First-principles data

formula, space group, system, functional, ionization potential [eV]
NaFr2AsBr6, Fm-3m, "(110) surface, thickness t = 11.7 Å", HSE, 6.54